Computed values

| crystal | symmetry | functional | remark | magnetic moment [μ_B/atom] |
|---|---|---|---|---|
| monoclinic barium hafnium nitride (BaHf4N6) | P2_1/m, No. 11 | DFT-r2SCAN | - | 0.00 |
| Pb7CdTi12O32 | Cm | HSE06+D3 | - | 0.00 |
| tetragonal nickel rhodium arsenide (NiRhAs) | P4/nmm, No. 129 | DFT-r2SCAN | - | 0.00 |
| tetragonal BaPdSn3 intermetallic | I4mm, No. 107 | DFT-r2SCAN | - | 0.00 |
| tetragonal zinc indium telluride (Zn5In2Te8) | I-4m2, No. 119 | DFT-r2SCAN | - | 0.00 |
| Dy2SbSe | Pmmn | r2SCAN+rVV10 | 4f moments left out | 0.00 |
| NdZrIr | Pnma | DFT-r2SCAN | 4f moments left out | 0.00 |
| Ga2SbAs | I-42d | r2SCAN+rVV10 | - | 0.00 |
| tetragonal lanthanum platinum aluminum silicide (La2Pt4AlSi3) | P-4m2, No. 115 | DFT-r2SCAN | - | 0.00 |
| tetragonal Ge1 Ni1 O6 Te1 | P4_2nm, No. 102 | DFT-r2SCAN | - | 0.00 |
| α-Si3N4 | - | DFT-HSE06 | - | 0.00 |
| rhombohedral As1 Sb1 Te3 | R3m, No. 160 | r2SCAN+D4 | - | 0.00 |
| ZnV3O7 | Pnma | r2SCAN+U | - | 0.27 |
| SmHfF7 | P21 | r2SCAN+rVV10 | 4f moments left out | 0.00 |
| tetragonal Ga4 Sb2 Sn1 Te1 | I-42m, No. 121 | DFT-HSE06 | - | 0.00 |
| InP3 | R-3m | DFT-r2SCAN | - | 0.00 |